- ZrNbN(100) slab [P4/nmm], 8.2 Å thick layer: r2SCAN meta-GGA average nearest-neighbor distance 2.154 angstrom, slab thickness between the outermost nuclei 6.788 angstrom, shortest nearest-neighbor distance 2.028 angstrom
- AgBSe2 [P-1], two-dimensional crystal, 1 monolayer: HSE06+D3 average nearest-neighbor distance 2.079 angstrom, thickness d from the bottommost to the topmost atom 3.221 angstrom, lattice parameter a 4.508 angstrom, unit cell dimension b 7.296 angstrom